{"formula": "tetragonal Br4Cl2In2Pd", "sg": "I4/mmm", "xc": "DFT (PBEsol)", "calculated density [g cm⁻³]": 5.038, "nearest-neighbor distance averaged over all atoms [Å]": 2.638, "unit-cell parameter a [Å]": 7.056, "unit-cell edge length c [Å]": 9.620, "mean distance between the indium site and the 12 closest atoms [Å]": 3.487}
{"formula": "monoclinic GeInP", "sg": "Cm", "xc": "DFT (PBEsol)", "calculated density [g cm⁻³]": 5.977, "nearest-neighbor distance averaged over all atoms [Å]": 2.527, "unit-cell parameter a [Å]": 5.906, "length of lattice vector b [Å]": 5.332, "unit-cell edge length c [Å]": 8.022, "cell angle beta (conventional cell) [deg]": 106.1}
{"formula": "cubic InRu4Ti", "sg": "F-43m", "xc": "r2SCAN meta-GGA", "calculated density [g cm⁻³]": 10.07, "nearest-neighbor distance averaged over all atoms [Å]": 2.691, "unit-cell parameter a [Å]": 7.205, "mean distance between the ruthenium site and the 6 closest atoms [Å]": 2.547}
{"formula": "BaTiPb2O6", "sg": "F-43m", "xc": "HSE06 hybrid DFT", "calculated density [g cm⁻³]": 8.431, "nearest-neighbor distance averaged over all atoms [Å]": 2.161, "unit-cell parameter a [Å]": 8.183, "mean distance between the barium site and the 12 closest atoms [Å]": 2.895}
{"formula": "monoclinic Ag4F2Se", "sg": "P2/m", "xc": "r2SCAN meta-GGA", "calculated density [g cm⁻³]": 6.956, "nearest-neighbor distance averaged over all atoms [Å]": 2.373, "unit-cell parameter a [Å]": 6.438, "length of lattice vector b [Å]": 3.212, "unit-cell edge length c [Å]": 6.730, "cell angle beta (conventional cell) [deg]": 109.8}
{"formula": "cubic Br6InSc", "sg": "Fm-3m", "xc": "HSE06 hybrid DFT", "calculated density [g cm⁻³]": 3.533, "nearest-neighbor distance averaged over all atoms [Å]": 2.646, "unit-cell parameter a [Å]": 10.63, "mean distance between the indium site and the 6 closest atoms [Å]": 2.674}
{"formula": "hexagonal Pd3Sn", "sg": "P6_3/mmc", "xc": "r2SCAN meta-GGA", "calculated density [g cm⁻³]": 11.30, "nearest-neighbor distance averaged over all atoms [Å]": 2.821, "unit-cell parameter a [Å]": 5.691, "unit-cell edge length c [Å]": 4.588, "mean distance between the palladium site and the 12 closest atoms [Å]": 2.833}
{"formula": "InGa6As7", "sg": "R3", "xc": "HSE06 hybrid DFT", "calculated density [g cm⁻³]": 5.302, "nearest-neighbor distance averaged over all atoms [Å]": 2.469, "unit-cell parameter a [Å]": 10.74, "unit-cell edge length c [Å]": 9.947, "mean distance between the arsenic site and the 4 closest atoms [Å]": 2.487}
{"formula": "tetragonal CaSi4U", "sg": "I-4m2", "xc": "DFT (PBEsol)", "calculated density [g cm⁻³]": 5.894, "nearest-neighbor distance averaged over all atoms [Å]": 2.539}
{"formula": "tetragonal La2P", "sg": "I4/mmm", "xc": "r2SCAN meta-GGA", "calculated density [g cm⁻³]": 6.236, "nearest-neighbor distance averaged over all atoms [Å]": 3.107, "unit-cell parameter a [Å]": 4.392, "unit-cell edge length c [Å]": 17.05, "mean distance between the phosphorus site and the 9 closest atoms [Å]": 3.189}
{"formula": "tetragonal Ca3CePd4", "sg": "P4/mmm", "xc": "DFT (PBEsol)", "calculated density [g cm⁻³]": 6.696, "nearest-neighbor distance averaged over all atoms [Å]": 2.988, "unit-cell parameter a [Å]": 3.484, "unit-cell edge length c [Å]": 14.02, "mean distance between the cerium site and the 8 closest atoms [Å]": 2.963}
{"formula": "cubic O6SnSr2Ti", "sg": "Fm-3m", "xc": "r2SCAN meta-GGA", "calculated density [g cm⁻³]": 5.719, "nearest-neighbor distance averaged over all atoms [Å]": 2.134, "unit-cell parameter a [Å]": 7.982, "mean distance between the strontium site and the 12 closest atoms [Å]": 2.822}
{"formula": "rhombohedral MgPb3Se5Sn", "sg": "R3m", "xc": "r2SCAN meta-GGA", "calculated density [g cm⁻³]": 7.067, "nearest-neighbor distance averaged over all atoms [Å]": 2.975, "unit-cell parameter a [Å]": 4.238, "unit-cell edge length c [Å]": 52.55, "mean distance between the selenium site and the 6 closest atoms [Å]": 3.012}
{"formula": "KSrHfNbO6", "sg": "F-43m", "xc": "HSE06 hybrid DFT", "calculated density [g cm⁻³]": 6.201, "nearest-neighbor distance averaged over all atoms [Å]": 2.164, "unit-cell parameter a [Å]": 8.089, "mean distance between the potassium site and the 12 closest atoms [Å]": 2.860}
{"formula": "trigonal AgAl6Cu3", "sg": "P3m1", "xc": "r2SCAN meta-GGA", "calculated density [g cm⁻³]": 4.996, "nearest-neighbor distance averaged over all atoms [Å]": 2.477, "unit-cell parameter a [Å]": 4.156, "unit-cell edge length c [Å]": 10.23, "mean distance between the silver site and the 11 closest atoms [Å]": 2.722}
{"formula": "orthorhombic CuHfSn", "sg": "Pnma", "xc": "r2SCAN meta-GGA", "calculated density [g cm⁻³]": 11.00, "nearest-neighbor distance averaged over all atoms [Å]": 2.681, "unit-cell parameter a [Å]": 6.499, "length of lattice vector b [Å]": 4.346, "unit-cell edge length c [Å]": 7.713, "mean distance between the tin site and the 9 closest atoms [Å]": 2.824}
{"formula": "orthorhombic GeSi5", "sg": "Fmm2", "xc": "r2SCAN meta-GGA", "calculated density [g cm⁻³]": 2.725, "nearest-neighbor distance averaged over all atoms [Å]": 2.356, "unit-cell parameter a [Å]": 3.866, "length of lattice vector b [Å]": 9.428, "unit-cell edge length c [Å]": 28.50, "mean distance between the germanium site and the 4 closest atoms [Å]": 2.403}
{"formula": "orthorhombic EuPt", "sg": "Cmcm", "xc": "DFT (PBEsol)", "calculated density [g cm⁻³]": 12.50, "nearest-neighbor distance averaged over all atoms [Å]": 2.899, "unit-cell parameter a [Å]": 3.932, "length of lattice vector b [Å]": 10.81, "unit-cell edge length c [Å]": 4.336, "mean distance between the platinum site and the 9 closest atoms [Å]": 2.978}
{"formula": "La2Pt2O7", "sg": "Fd-3m", "xc": "HSE06 hybrid DFT", "calculated density [g cm⁻³]": 8.980, "nearest-neighbor distance averaged over all atoms [Å]": 2.100, "unit-cell parameter a [Å]": 10.49, "mean distance between the platinum site and the 6 closest atoms [Å]": 2.036}
{"formula": "monoclinic CdClSbSe2", "sg": "C2/m", "xc": "HSE06 hybrid DFT", "calculated density [g cm⁻³]": 5.155, "nearest-neighbor distance averaged over all atoms [Å]": 2.650, "unit-cell parameter a [Å]": 13.62, "length of lattice vector b [Å]": 3.985, "unit-cell edge length c [Å]": 10.16, "cell angle beta (conventional cell) [deg]": 92.14}
{"formula": "InGa3NSb3", "sg": "P3m1", "xc": "r2SCAN meta-GGA", "calculated density [g cm⁻³]": 5.637, "nearest-neighbor distance averaged over all atoms [Å]": 2.436, "unit-cell parameter a [Å]": 4.160, "unit-cell edge length c [Å]": 13.83, "mean distance between the nitrogen site and the 4 closest atoms [Å]": 2.310}
{"formula": "monoclinic Hf2La2O7", "sg": "P2_1", "expt.": "Hf2La2O7 (pyrochlore, Fd-3m): density 7.84 g/cm³", "xc": "r2SCAN meta-GGA", "calculated density [g cm⁻³]": 7.913, "nearest-neighbor distance averaged over all atoms [Å]": 2.100, "unit-cell parameter a [Å]": 8.038, "length of lattice vector b [Å]": 5.726, "unit-cell edge length c [Å]": 13.77, "cell angle beta (conventional cell) [deg]": 98.40}
{"formula": "cubic AlFe", "sg": "Pm-3m", "expt.": "density 5.56 g/cm³, a = 2.9 Å (CsCl type)", "xc": "DFT (PBEsol)", "calculated density [g cm⁻³]": 5.907, "nearest-neighbor distance averaged over all atoms [Å]": 2.473, "unit-cell parameter a [Å]": 2.856, "shortest Fe nearest-neighbor distance [Å]": 2.473}
{"formula": "zinc-blende BeS", "sg": "F-43m", "case": "+2% biaxial strain in the (001) plane", "expt.": "unstrained BeS (ZnS type, F-43m): density 2.36 g/cm³", "xc": "HSE06 hybrid DFT", "calculated density [g cm⁻³]": 2.334, "nearest-neighbor distance averaged over all atoms [Å]": 2.118, "distance from sulfur to the closest atom in its first coordination shell [Å]": 2.118, "distance from S to its farthest first-shell neighbor [Å]": 2.118, "out-of-plane strain ε_⊥ for the (001) orientation [%]": -1.564}
{"formula": "tetragonal Hf2MoO8Zr", "sg": "P-42m", "xc": "r2SCAN meta-GGA", "calculated density [g cm⁻³]": 8.618, "nearest-neighbor distance averaged over all atoms [Å]": 2.052, "unit-cell parameter a [Å]": 5.051, "unit-cell edge length c [Å]": 5.077, "mean distance between the molybdenum site and the 4 closest atoms [Å]": 1.973}
{"formula": "VS2", "sg": "P63/mmc", "xc": "r2SCAN+D3(BJ)", "calculated density [g cm⁻³]": 3.810, "nearest-neighbor distance averaged over all atoms [Å]": 2.335, "unit-cell parameter a [Å]": 3.166, "unit-cell edge length c [Å]": 23.12, "mean distance between the vanadium site and the 6 closest atoms [Å]": 2.335}
{"formula": "orthorhombic GeN", "sg": "Pnnm", "xc": "HSE06 hybrid DFT", "remark": "doubtful: the cell may not be fully relaxed", "calculated density [g cm⁻³]": 4.949, "unit-cell parameter a [Å]": 4.945}
{"formula": "hexagonal AgSnSr", "sg": "P-62m", "xc": "r2SCAN meta-GGA", "calculated density [g cm⁻³]": 6.474, "nearest-neighbor distance averaged over all atoms [Å]": 3.078, "unit-cell parameter a [Å]": 8.021, "unit-cell edge length c [Å]": 4.339, "mean distance between the tin site and the 12 closest atoms [Å]": 3.357}
{"formula": "rhombohedral PtRe3S4Te4", "sg": "R3m", "xc": "r2SCAN meta-GGA", "calculated density [g cm⁻³]": 8.233, "nearest-neighbor distance averaged over all atoms [Å]": 2.480, "unit-cell parameter a [Å]": 6.996, "unit-cell edge length c [Å]": 19.88, "mean distance between the platinum site and the 3 closest atoms [Å]": 2.459}
{"formula": "monoclinic AgAlS4Ti", "sg": "C2", "xc": "HSE06 hybrid DFT", "calculated density [g cm⁻³]": 3.168, "nearest-neighbor distance averaged over all atoms [Å]": 2.268, "unit-cell parameter a [Å]": 7.936, "length of lattice vector b [Å]": 10.49, "unit-cell edge length c [Å]": 12.38, "cell angle beta (conventional cell) [deg]": 108.4}
{"formula": "RhAu4", "sg": "Immm", "xc": "r2SCAN meta-GGA", "calculated density [g cm⁻³]": 17.69, "nearest-neighbor distance averaged over all atoms [Å]": 2.818, "unit-cell parameter a [Å]": 2.840, "length of lattice vector b [Å]": 4.079, "unit-cell edge length c [Å]": 14.43, "mean distance between the rhodium site and the 12 closest atoms [Å]": 2.849}
{"formula": "hexagonal Co4PdPt3", "sg": "P-6m2", "xc": "DFT (PBEsol)", "calculated density [g cm⁻³]": 14.82, "nearest-neighbor distance averaged over all atoms [Å]": 2.602, "unit-cell parameter a [Å]": 5.350, "unit-cell edge length c [Å]": 4.192, "mean distance between the platinum site and the 12 closest atoms [Å]": 2.638}